Li3BiBr6 [C2], ion: Br, by: vacancy, directions: 1 by a search for hops corrected in HSE06 (with a learned potential, which alone relaxed some or all structures) -> activation energy for bromine migration by the vacancy mechanism along the most favourable path, calculated with HSE06 0.231 eV